Simulation summary

- SnBiSbTe₄, ultrathin sheet, -1% in-plane biaxial strain: PBEsol electron affinity (EA) 4.19 eV